transition-state theory on r2SCAN+rVV10 run on Ru(0001) (clean surface), reaction Hf(NMe2)4 → C8H23HfN4* + H* (by C-H scission; Hf(NMe2)4 = tetrakis(dimethylamido)hafnium) at a full inhibitor layer of benzotriazole (bound by benzotriazole → C6H5N3*; 1.9 per nm²), less one molecule per cell,, 1.57 nm² cell, gas at 10 Pa (remark: not checked against measurements; with estimated vibrations) finished: Arrhenius activation energy of the reaction from the adsorbed state (250 °C) = 0.38 eV, log10 of the prefactor of the reaction from the adsorbed state in s⁻¹ (250 °C) = 13.1, log10 of the rate constant of the reaction from the adsorbed state in s⁻¹ (250 °C) = 9.5, log10 of the reverse rate constant in s⁻¹ (250 °C) = 4.9, log10 of the reaction probability per collision (250 °C) = 0.0
hybrid DFT (HSE06) run on wurtzite GaN (space group P63mc), Ir on Ga's site finished: zero phonon line (electron capture at charge +2) = 1.85 eV, relaxation energy (electron capture at charge +2) = 0.63 eV, mean phonon energy (electron capture at charge +2) = 80 meV, lower bound on the Huang Rhys factor (electron capture at charge +2) = 7.9, classical barrier to nonradiative capture (electron capture at charge +2) = 0.59 eV, emission peak if radiative (electron capture at charge +2) = 1.22 eV